Computed values

With transition-state theory on r2SCAN+rVV10 (no better than guessing on published processes), we obtain for the initial uptake of MoCl5 after the inhibitor (dimethylamino)trimethylsilane (100 Pa; a layer with a one-molecule gap in each cell wherever it stays) on adsorbate-free C54-TiSi$_2$(001) with respect to amorphous SiO$_2$ with 4.1 surface OH groups/nm² (gas-phase precursor at a pressure of 10 Pa) (remark: this method missed its lab check on sticking probabilities; first steps on ideal surfaces, not a film's selectivity; one patch of a glass that a learned potential made; the slab has a lower form; this approach missed its lab check on selectivity) a log10(rate on TiSi$_2$(001) / rate on SiO$_2$) at 250 °C of 6.2.